DFT results

Task: estimate the r2SCAN result for Mg<sub>2</sub>Ca<sub>3</sub>N<sub>2</sub>F<sub>4</sub> (Immm, no. 71) (without spin polarization).
Answer: mean atomic volume 14.0 Å³ per atom

In the lab, PdSrF4 (I4/mcm) shows a density of 5 g/cm³ (KBrF4 type, X-ray).
Task: estimate the PBE result for PdSrF<sub>4</sub> (I4/mcm, no. 140).
Answer: ρ 4.74 g cm⁻³, E<sub>hull</sub> (compound itself excluded from the hull) -25 meV atom⁻¹ and cohesion energy 4.24 eV per atom

Task: estimate the derived from G0W0 with the Wannier-Mott model (from r²SCAN) result for LaNb2VO6 (Amm2).
Answer: calculated distance of the optical gap E<sub>opt</sub> from 2.1 eV 0.62 eV

Q: What does r2SCAN give for TlPd<sub>2</sub>Li<sub>3</sub> (P-62m, no. 189)?
A: The total magnetic moment per atom is 0.00 μ_B/atom.